Computed values

Formula & Case & Theory & Remark & Interlayer spacing d (between the facing atomic planes) [angstrom] & Electrostatic potential difference (vacuum above minus vacuum below) [mV] & ω_shear (rigid layers) [cm⁻¹] & Interlayer breathing frequency ωLB in the rigid-layer model [cm⁻¹] & Electron transfer from the bottom layer to the top layer [×10¹² cm⁻²] \\
\hline
AbA BaB-stacked van der Waals heterostructure of monolayer MoSSe (S-Mo-Se, S side down) on monolayer MoSe2 & sites labeled bottom to top, uppercase for anions and lowercase for cations, strained to the same lattice parameter & r2SCAN+rVV10 & not checked against measurements & 3.181 & 647.2 & 17.6 & 31.8 & 2.66 \\